Task: estimate the r2SCAN+rVV10 result for one Xe atom in SiO2 in non-crystalline form (at one cell's lowest site, centred 3.23 Å from the nearest atom of the undisturbed glass, closest contact Xe to O 3.31 Å, at rest) (remark: a learned potential made the glass).
Answer: harmonic wavenumber of the guest with the glass held still (highest mode) 70 cm-1, harmonic wavenumber of the guest with the glass held still (2nd highest mode) 60 cm-1 and harmonic wavenumber of the guest with the glass held still (3rd highest mode) 30 cm-1